With r2SCAN meta-GGA, we obtain for the (100) surface plane of AsCdK in P4/nmm (film thickness 11.3 Å) an electron affinity of 2.90 eV. With r²SCAN+SOC, we obtain for Bi_{Sn} in AlMgSn2Sr in I-4m2 (1 out of 10) (remark: doubtful: it includes the strain energy of another functional's geometry) a substitution energy of -0.04 eV. Calculations on Cu_{In} (site 2 of 2) in InSb-IV in Cmcm (1 out of 12) with HISS yield a density of states within about 0.4 eV of the Fermi level of 0.290 states/eV per atom. Calculations on B_{C} in CHf2N2Nb2 in C2 (1 out of 5) with HSE06 hybrid DFT yield a density of states within about 0.4 eV of the Fermi level of 0.325 states/eV per atom.